Calculated properties

| crystal | symmetry | functional | formation energy [eV/atom] |
|---|---|---|---|
| Ni2Si3 | #194 | HSE | -0.40 |